Calculations on Pd8Sb2Te in C2/m with r2SCAN yield an absorptive part ε2 of the interband dielectric function averaged from 800 to 2500 nm of 43.

Calculations on AgAu4 in I4/m with r2SCAN yield an absorptive part ε2 of the interband dielectric function averaged from 800 to 2500 nm of 17.

With r2SCAN, we obtain for Zr8C5N3 in R-3m an absorptive part ε2 of the interband dielectric function averaged from 800 to 2500 nm of 4.1.

With r2SCAN, we obtain for Sc2Zn2Ga3 in Cmcm an absorptive part ε2 of the interband dielectric function averaged from 800 to 2500 nm of 31.